{"formula": "beta-Ga2O3", "sg": "C2/m", "xc": "GGA-PBEsol", "ΔHf [eV per atom]": -1.93, "lab value": "formation enthalpy = -1089.1 kJ/mol, or -2.2576 eV/atom (β, monoclinic)"}
{"formula": "Na2SbNbO6", "sg": "Fm-3m, no. 225", "xc": "LDA", "ΔHf [eV per atom]": -2.31}
{"formula": "LuNbO4", "sg": "P2/c", "xc": "MACE-MPA-0 (machine-learned potential)", "ΔHf [eV per atom]": -3.30}
{"formula": "HfO2", "sg": "P42/nmc", "xc": "MACE-MPA-0 (machine-learned potential)", "ΔHf [eV per atom]": -3.69, "lab value": "HfO2 (phase not stated): formation enthalpy = -1120 kJ/mol (298 K)"}